Calculated properties

Formula & Space group & System & Functional & Remark & Result \\
\hline
WNi2Pt2 & C2/m, no. 12 & - & LDA & - & heat of formation -0.26 eV/atom \\
AgAlO2 & I-42d & - & AM05 & - & E − E(P63/mmc) 132.1 meV/atom \\
TiTa & P2_1/m, no. 11 & - & PBEsol & - & density of states within about 0.2 eV of the Fermi energy 1.449 states/eV per atom; mean Fermi velocity ⟨vF⟩ 2.725 10⁵ m/s; isotropically averaged Drude plasma energy 4.929 eV; mean ρ0 × λ over crystal directions 7.574 10⁻¹⁶ Ω m² \\
ZnSbP & P3m1 & on the lattice of HgSbP & optB88-vdW & - & lowest zone-center optical phonon frequency (negative if imaginary) 95.00 1/cm \\
Au2AgIn2Sn & P-4m2, no. 115 & -2.25% (001) biaxial strain, out-of-plane dimension fixed & PBEsol & doubtful & strain energy per atom 12.47 meV/atom \\
BaCaGe2O6 & Fm-3m, no. 225 & lattice fixed to that of BaSrGe2O6 & HLE17 & - & calculated energy gap 0.00 eV \\
CaMg2S3 & P-3m1, no. 164 & - & MACE-MPA-0+D3(BJ) (machine-learned potential) & without LO-TO splitting & highest phonon wavenumber at q = 0 (without LO–TO splitting) 372 1/cm \\
alpha-ThSi2-type LaSi2 & - & - & BEEF-vdW & - & lowest zone-center optical phonon frequency (negative if imaginary) 116.3 1/cm \\
FeRh3Al2 & P4/mmm, no. 123 & uniaxially strained by -3% along [100] & LDA & - & density of states within about 0.2 eV of the Fermi energy 0.519 states/eV per atom; spin polarisation of the electronic states near the Fermi level -59.36 %; highest spin magnetic moment among all atomic sites 3.000 μB \\
K2Ba2BiSb & P-4m2, no. 115 & -0.75% (100) biaxial strain & r2SCAN & - & volume per atom 47.4 Å³ per atom \\
Zr4CN3 & P-3m1, no. 164 & - & LDA & doubtful: it includes the strain energy of another functional's geometry & heat of formation -1.79 eV/atom \\
GePb4C & Cm, no. 8 & - & PET-OMAD-S (machine-learned potential) & doubtful: it relaxed to a cell whose proportions differ from the given one's by over 8% & volume per atom 28.2 Å³ per atom \\
CoRhF6 & R-3, no. 148 & - & PBEsol & - & lowest zone-center optical phonon frequency (negative if imaginary) 136.5 1/cm \\
TiPt5 & Cmmm, no. 65 & - & HSE06 & - & volume per atom 15.0 Å³ per atom \\
YScCd & I4mm, no. 107 & - & PBEsol & - & heat of formation -0.19 eV/atom \\
BrF5 & Cmc21 & at 3 GPa & rVV10 & - & volume per atom 13.2 Å³ per atom \\